First-principles data

compound; functional; result
Σ = 9 (221) CSL boundary in copper with the atom at the expanded site replaced by sulfur; PET-MAD (a learned potential); "ΔE_seg per defect -0.0848 eV; grain boundary energy 0.805 J/m2; excess free volume 0.985 Å"
a (11-23) grain boundary in Ru, second form, with S in hole 1; r²SCAN; "ΔE_seg per defect -2.96 eV; excess free volume 0.594 Å; resistance-area product 0.7575 fΩ m²"
Σ7(123) molybdenum bicrystal interface with sulfur incorporated interstitially at site 2; PET-MAD (a learned potential); "ΔE_seg per defect -2.56 eV; excess free volume 0.700 Å"
a (10-11) grain boundary in Ru with O in hole 1, in a 3-fold cell; r²SCAN; "ΔE_seg per defect -0.688 eV; grain boundary energy 0.292 J/m2; excess free volume 0.232 Å; resistance-area product 0.4931 fΩ m²"
a (10-11) grain boundary in Ru with C in hole 1 and C for its tight atom; PET-MAD (a learned potential); "ΔE_seg per defect -0.224 eV; excess free volume 0.962 Å"
C-segregated Σ5(210) boundary in Cu (interstitial position 1); PET-MAD (a learned potential); "ΔE_seg per defect -0.554 eV; grain boundary energy 0.35 J/m2; excess free volume 0.466 Å"
(10-14) grain boundary in Ru, second form, with O in hole 2 and C in hole 3 and C for its tight atom; r²SCAN; "ΔE_seg per defect -1.33 eV; grain boundary energy -0.383 J/m2; excess free volume 0.739 Å"
Mo Σ3(112) grain boundary with a vacancy at the loose site; PET-MAD (a learned potential); "ΔE_seg per defect -2.65 eV; grain boundary energy 0.587 J/m2; excess free volume 0.0189 Å"
Cu Σ3(111) grain boundary with a vacancy at the loose site (2-fold supercell); PET-MAD (a learned potential, grain ang: 20, relaxed ang: 15); "ΔE_seg per defect -0.151 eV; grain boundary energy 1.53 J/m2; excess free volume 0.629 Å"
Rh Σ3(112) GB with interstitial B at site 1; r²SCAN; "ΔE_seg per defect -0.892 eV; grain boundary energy 0.137 J/m2; excess free volume 0.425 Å"
Co Σ5(210) GB with two H interstitials (sites 2 and 3) and B substituting for Co at the loose site; PET-OMATPES (a learned potential); "ΔE_seg per defect -0.618 eV; grain boundary energy -0.657 J/m2; excess free volume 0.755 Å"
Ru (10-12) GB with a vacancy at the compressed site (3× supercell); LDA (VASP, on a learned potential's structure); "ΔE_seg per defect -1.44 eV; grain boundary energy 1.62 J/m2"
a Σ5(210) grain boundary in Cu with C in hole 2 and O for its roomy atom; PET-MAD (a learned potential); "ΔE_seg per defect -0.937 eV; grain boundary energy -1.13 J/m2; excess free volume 2.16 Å"
Σ5(210) grain boundary in Co with substitutional B at the loose site; PET-OMATPES (a learned potential); "ΔE_seg per defect -2.44 eV; grain boundary energy -1.33 J/m2; excess free volume 0.445 Å"
Σ11(113) grain boundary in Cu with O at interstitial site 1 (2-fold supercell); r2SCAN (VASP, on a learned potential's structure, coarse mesh); "ΔE_seg per defect -0.758 eV; grain boundary energy -0.218 J/m2"
W Σ3(112) GB with interstitial P at site 1; PET-MAD (a learned potential); "ΔE_seg per defect -1.15 eV; excess free volume 0.991 Å"